DFT results

We ran r2SCAN meta-GGA on YRh2Bi [P4/mmm] and found that its DOS at EF with SOC is 0.69 per eV per atom.

We ran r2SCAN meta-GGA on Ti3P-type Ta3Ge and found that its DOS at EF with SOC is 0.49 per eV per atom.

When NiAuZn2 [I4/mmm] is calculated with r2SCAN meta-GGA, the DOS at EF with SOC is 0.31 per eV per atom.

We ran r2SCAN meta-GGA on K3Pt2O6 [R-3] and found that its DOS at EF with SOC is 0.20 per eV per atom and its SOC-corrected cohesive energy is 3.90 eV/atom.